Calculated properties

pristine wurtzite ZnO(10-10), C atom (in C4H12HfN2; bonded to 3 H and N; C-N 1.46 Å) of the adsorbed product of the step Hf(NMe2)3* → Hf(NMe2)2* + NMe2* (earlier: Hf(NMe2)4 dissociates at its bond to NMe2), coverage 0.75 per nm² by PBEsol ΔSCF on r2SCAN+rVV10 geometries (remark: not checked against measurements; bonds had lengthened beforehand, which the equation doesn't show; the product may have lower forms) => core-level C 1s binding-energy shift (relative to C bonded to 3 H and N in gaseous Hf(NMe2)4, a mean over 8 such atoms) 0.15 eV
bare Au(111) slab, C atom (in CH3; bonded to 3 H, and to Au of the surface) of the adsorbed product of the step AlMe3 → AlMe2* + Me*, coverage 0.86 per nm² by RPBE ΔSCF on r2SCAN+rVV10 geometries (remark: not checked against measurements; the real surface's full reconstruction is left out; the product may have lower forms) => core-level C 1s binding-energy shift (relative to C bonded to 3 H and Al in gaseous AlMe3, after adding the adsorbate-free surface's work function) -1.60 eV
near-interfacial V_O defect containing 2 added F atoms, a-HfO2 on a-In2O3, 0.6 Å into the amorphous In2O3 from interface 1 by TASK (remark: one site in one model; a metastable level in HSE06; the glass itself may hold the carrier; involves a charge at which the stack's own anions bond to each other; the same calculation in HSE06 missed its lab check) => transition level above valence band of amorphous In2O3 (+2/+1) 0.04 eV
amorphous mixed oxide of indium, gallium and zinc in the atomic proportions 1:3:2, Ga atom (bonded to 4 O; 2.44 Å from the defect) at interstitial H (charge +1; as a hydroxyl; nearest metals Ga at 2.4 Å, In at 2.6 Å, Ga at 2.7 Å, Zn at 2.9 Å and Ga at 3.2 Å) by r²SCAN (remark: such values missed their lab check; a learned potential made the glass) => quadrupole coupling C_Q of ⁷¹Ga -17.6 MHz, field-gradient asymmetry η 0.67